First-principles data

| Crystal | Space group | System | Theory | Remark | Result |
|---|---|---|---|---|---|
| Fe3PtNi8 | Pmmm | - | r2SCAN | - | D(E) averaged from about 0.4 eV below to about 0.4 eV above EF 0.605 states/eV per atom; spin polarization near the Fermi level -50.89 %; largest atomic spin magnetic moment 3.251 Bohr magnetons |
| NbWMo2S8 | Pmm2 | at 3 GPa | PBE+D3(BJ) | doubtful | D(E) averaged from about 0.4 eV below to about 0.4 eV above EF 0.238 states/eV per atom |
| TiV2NbO8 | C2/m | +1% biaxial strain in the (010) plane, other dimensions held | PBE | - | D(E) averaged from about 0.4 eV below to about 0.4 eV above EF 0.474 states/eV per atom; spin polarization near the Fermi level 91.74 %; largest atomic spin magnetic moment 1.101 Bohr magnetons; E(ε) − E(0) 2.803 meV atom⁻¹; average in-plane normal stress (+ tensile, − compressive) 4.120 GPa |
| HfZr2CN2 | C2 | C2 order with 50% unlike pairs | LDA | - | D(E) averaged from about 0.4 eV below to about 0.4 eV above EF 0.270 states/eV per atom |
| La7Pt3 | P63mc | - | optB86b-vdW | - | D(E) averaged from about 0.4 eV below to about 0.4 eV above EF 1.191 states/eV per atom |
| WTaSe2Te2 | P3m1 | - | r2SCAN | - | D(E) averaged from about 0.4 eV below to about 0.4 eV above EF 0.385 states/eV per atom |
| ZnFeSe2 | P-4m2 | -2% uniaxial strain along [001] | rev-vdW-DF2 | doubtful | D(E) averaged from about 0.4 eV below to about 0.4 eV above EF 0.747 states/eV per atom |
| Ce | Fm-3m | started as fcc | PBEsol | doubtful | D(E) averaged from about 0.4 eV below to about 0.4 eV above EF 2.987 states/eV per atom |
| Ta3Ru2Rh2Co5 | Pmm2 | +3% biaxial strain in the (001) plane | PBE | - | D(E) averaged from about 0.4 eV below to about 0.4 eV above EF 1.095 states/eV per atom; E(ε) − E(0) 22.75 meV atom⁻¹; average in-plane normal stress (+ tensile, − compressive) 8.699 GPa |
| BaLaCuBO5 | P4bm | - | PBEsol | - | D(E) averaged from about 0.4 eV below to about 0.4 eV above EF 0.102 states/eV per atom |
| ZrTa2C3 | C2/m | - | vdW-DF-cx | - | D(E) averaged from about 0.4 eV below to about 0.4 eV above EF 0.282 states/eV per atom; energy relative to the ordered Immm structure -9.378 meV atom⁻¹ |
| Mo3ReS8 | P-6m2 | +4.5% shear strain between [1-100] and [11-20] | PBE | - | D(E) averaged from about 0.4 eV below to about 0.4 eV above EF 0.257 states/eV per atom |
| Sr3Nb2S7 | C2/m | at 1.5 GPa | PBEsol | - | D(E) averaged from about 0.4 eV below to about 0.4 eV above EF 0.268 states/eV per atom |
| Re3MoS5Se3 | Pm | - | PBE+D3(BJ) | - | D(E) averaged from about 0.4 eV below to about 0.4 eV above EF 0.368 states/eV per atom |
| Ta3NbC2 | Cm | - | PBEsol | - | D(E) averaged from about 0.4 eV below to about 0.4 eV above EF 0.331 states/eV per atom; energy relative to the ordered P2/m structure -0.107 meV atom⁻¹ |
| Bi8Se3S | P3m1 | +2.4% uniaxial strain along [0001], other dimensions held | PW91 | - | D(E) averaged from about 0.4 eV below to about 0.4 eV above EF 0.442 states/eV per atom |